First-principles data

With DFT (LDA), we obtain for the trigonal InAl₂P₂Sb(11-20) surface (space group P3m1) (6.1 Å slab) an ionization potential of 5.15 eV.
With DFT-HSE06, we obtain for Be2Cd5GaSe8 (space group P1) (close pair) (remark: doubtful: it includes the strain energy of another functional's geometry) an interaction energy of the pair (negative for attraction) of -0.927 eV.
Calculations on a slab cut parallel to the (11-20) plane of YPd₂Sb (around 11 Å in thickness, indices relative to the ordered structure's axes, outermost Pd exchanged for Au) with BLYP yield a work function of 3.88 eV.
Calculations on a neutral N vacancy (site 5 of 7) in Ga6AlN7 (space group Cm) (28-atom cell, from the pure elements) with r2SCAN+D3(BJ) yield a formation energy of 4.27 eV.
Calculations on Cd_In in cubic Cs₂KInCl₆ (space group Fm-3m) (1 out of 4) with r2SCAN+rVV10 yield a net spin moment of the cell of 1 μB and a largest spin moment on one atom of 0.127 μB.
With DFT-PBEsol, we obtain for Si substituting for Ga in Ti6Ga2N (space group P4/mmm) (1 in 8) a substitution energy of -0.38 eV.
Calculations on the hexagonal CaMgCu(10-10) surface (space group P-62m) (19.5 Å slab) with DFT-r2SCAN yield a mean distance to the nearest neighbour of 2.860 Å, a distance between the film's outermost nuclei of 18.35 Å and a shortest distance between two atoms of 2.711 Å.
With HISS, we obtain for the (010) surface of La2ZnPtO6 (space group P21/c) (11.4 Å film) a calculated band gap of 2.65 eV.
Calculations on hexagonal Sc₂SnN (space group P6₃/mmc) with DFT (LDA) yield a density of states within about 0.4 eV of the Fermi level of 0.345 states/eV per atom.
With DFT-HSE06, we obtain for the trigonal SrGaSiH(11-20) surface (space group P3m1) (4.2 Å slab) (remark: doubtful: it includes the strain energy of another functional's geometry) a surface energy of 0.83 J/m².
Calculations on a nanosheet of orthorhombic Hf₂SSe₃ (space group Pmn2₁) (2-layer stack) with optB88-vdW (remark: doubtful) yield an ionization potential of 5.82 eV.
With rVV10, we obtain for monoclinic ScIBr (space group P2₁/m) a density of states within about 0.2 eV of the Fermi level of 0.761 states/eV per atom, a shear modulus (Hill average) of 11.78 GPa, a Young's modulus (Hill average) of 30.15 GPa and a Poisson's ratio (Hill average) of 0.280.
Calculations on the monoclinic CdHg₄ZnS₆(010) surface (space group Cm) (18.4 Å slab) with DFT-r2SCAN yield an ionization potential of 6.01 eV.
With DFT-r2SCAN, we obtain for a neutral La vacancy in LaPt2Ag3 (space group P6/mmm) (36-atom cell) a mean outward shift of the defect site's first shell of neighbours of 0.132 Å and a largest shift of a host atom of 0.132 Å.
With DFT-PBEsol, we obtain for Ni_Co in tetragonal CoPt₉Pd₂ (space group P4/mmm) (1 out of 4) (remark: not the ground state; doubtful) a net spin moment of the cell of 13.27 μB.
Calculations on Hᵢ⁰ in hexagonal TiNb₂Zn₆ (space group P6/mmm) (relative to the pure elements, supercell of 27 atoms) with OFR2 (remark: doubtful: it includes the strain energy of another functional's geometry) yield a formation energy of 0.02 eV.
Calculations on Sb_S in monoclinic SO₃ (space group P2₁/c) (dopant: Sb, 25%) with DFT (LDA) yield a net spin moment of the cell of 1 μB and a largest spin moment on one atom of 0.526 μB.
Calculations on the (110) surface of PtAg5 (space group P4/mmm) (4.0 Å film) with DFT-r2SCAN (remark: doubtful) yield a density of states within about 0.2 eV of the Fermi level of 0.407 states/eV per atom.
With PBEsol+DMFT, we obtain for tetragonal CaCo₄Sn₆ (space group I-42m) a largest lasting moment of a d shell in the paramagnet of 0.137 μB, a largest instantaneous moment of a d shell of 1.353 μB and a mass enhancement of the quasiparticles of 1.319.
With vdW-DF3-opt1, we obtain for trigonal Y₉Al₃N₂ (space group P-3m1) a density of states within about 0.4 eV of the Fermi level of 0.681 states/eV per atom.
Calculations on Sr_K in rhombohedral K₂B₂ZrO₆ (space group R-3m) (1 out of 8) with DFT-r2SCAN yield a substitution energy of 0.17 eV.
With HSE12s, we obtain for Ag_V in B2 VRu (space group Pm-3m) (1 out of 16) a density of states within about 0.4 eV of the Fermi level of 0.665 states/eV per atom.
Calculations on rhombohedral InSnI₃ (space group R-3) with EV93 yield a hole mass (harmonic mean over directions) of 0.489 m_e.
Calculations on Cd substituting for Ge in β-MoGe2 (space group I4/mmm) (1 in 18) with DFT-r2SCAN yield a lattice constant a of 3.324 Å, a lattice constant c of 8.297 Å, a mean distance from the doped site to its 10 nearest neighbours of 2.786 Å and a change in volume per atom of 1.555 %.